Computed values

Calculations on Ge(SO4)2·2H2O (P21/c, no. 14) with r2SCAN+rVV10 yield a density-of-states mass md* for holes of 7.3 m_e, an effective density of states in the valence band at room temperature of 5e+20 cm⁻³ and an energy separation between the two highest valence bands of 0.00 eV.